First-principles data

La2Al3Sn (Pmm2); r²SCAN; imaginary dielectric function ε2 (interband only) at 0.5 eV: 4.4; imaginary dielectric function ε2 (interband only) at 0.75 eV: 6.3; imaginary dielectric function ε2 (interband only) at 1 eV: 15; imaginary dielectric function ε2 (interband only) at 1.25 eV: 29; imaginary dielectric function ε2 (interband only) at 1.5 eV: 37; imaginary dielectric function ε2 (interband only) at 2 eV: 15
LaPd₂CuGa₂ (No. 65); r²SCAN; imaginary dielectric function ε2 (interband only) at 0.5 eV: 76; imaginary dielectric function ε2 (interband only) at 0.75 eV: 35; imaginary dielectric function ε2 (interband only) at 1 eV: 23; imaginary dielectric function ε2 (interband only) at 1.25 eV: 23; imaginary dielectric function ε2 (interband only) at 1.5 eV: 18; imaginary dielectric function ε2 (interband only) at 2 eV: 12
Hf3Rh2Pd (P4/mmm); r²SCAN; imaginary dielectric function ε2 (interband only) at 0.5 eV: 95; imaginary dielectric function ε2 (interband only) at 0.75 eV: 41; imaginary dielectric function ε2 (interband only) at 1 eV: 21; imaginary dielectric function ε2 (interband only) at 1.25 eV: 14; imaginary dielectric function ε2 (interband only) at 1.5 eV: 11; imaginary dielectric function ε2 (interband only) at 2 eV: 7.9
MgWRh₂ (No. 123); r²SCAN; imaginary dielectric function ε2 (interband only) at 0.5 eV: 21; imaginary dielectric function ε2 (interband only) at 0.75 eV: 22; imaginary dielectric function ε2 (interband only) at 1 eV: 30; imaginary dielectric function ε2 (interband only) at 1.25 eV: 34; imaginary dielectric function ε2 (interband only) at 1.5 eV: 32; imaginary dielectric function ε2 (interband only) at 2 eV: 23
Y5Ga2Bi (I4/mcm); r²SCAN; imaginary dielectric function ε2 (interband only) at 0.5 eV: 38; imaginary dielectric function ε2 (interband only) at 0.75 eV: 21; imaginary dielectric function ε2 (interband only) at 1 eV: 22; imaginary dielectric function ε2 (interband only) at 1.25 eV: 24; imaginary dielectric function ε2 (interband only) at 1.5 eV: 24; imaginary dielectric function ε2 (interband only) at 2 eV: 15
Y₃Pt₂AuZn₃ (No. 189); r²SCAN; imaginary dielectric function ε2 (interband only) at 0.5 eV: 83; imaginary dielectric function ε2 (interband only) at 0.75 eV: 57; imaginary dielectric function ε2 (interband only) at 1 eV: 34; imaginary dielectric function ε2 (interband only) at 1.25 eV: 24; imaginary dielectric function ε2 (interband only) at 1.5 eV: 19; imaginary dielectric function ε2 (interband only) at 2 eV: 11
BaAu₂AlSe₄ (No. 23); r2SCAN+rVV10; imaginary dielectric function ε2 (interband only) at 3 eV: 3.8; imaginary dielectric function ε2 (interband only) at 5 eV: 7.8
Ba₂PtGa₇ (No. 115); r²SCAN; imaginary dielectric function ε2 (interband only) at 0.5 eV: 67; imaginary dielectric function ε2 (interband only) at 0.75 eV: 49; imaginary dielectric function ε2 (interband only) at 1 eV: 27; imaginary dielectric function ε2 (interband only) at 1.25 eV: 21; imaginary dielectric function ε2 (interband only) at 1.5 eV: 22; imaginary dielectric function ε2 (interband only) at 2 eV: 23